Simulation summary

a CuPt-ordered In$_{0.5}$Al$_{0.5}$P(11-20) slab (R3m) (6.0-Å-thick slab) was studied in LDA, where its CBM depth below vacuum equals 5.11 eV.

Within PBE+D3(BJ), a neutral Sn-on-Te antisite in Sn2S2SeTe (P3m1) (under -0.75% of biaxial strain in the (0001) plane (on the ordered crystal's own axes), 24-atom cell, from the pure elements) is found to have a formation enthalpy of -0.18 eV.

HfZrTi2N4O2 (P1) was studied in GGA-PBE, where its electron band mass equals 1.47 m₀.

GeSc2TiO6 (R3) was studied in MACE-MPA-0 (machine-learned potential), where its E$_{form}$ equals -2.96 eV/atom.